Simulation summary

formula & symmetry & case & functional & formation energy [eV] \\
\hline
Pt2Bi3 & R-3 & neutral Pt vacancy, Pt-rich & r²SCAN & 0.5 \\
Mo36N19 & Cm & neutral N vacancy, N-rich & r²SCAN & 0.4 \\
Si15O8N14 & Cc & neutral N vacancy, N-rich & r²SCAN & 5.3 \\
TlPbRu$_{2}$O$_{7}$ & #74 & neutral O vacancy, in the oxygen-rich limit & r²SCAN & -0.1 \\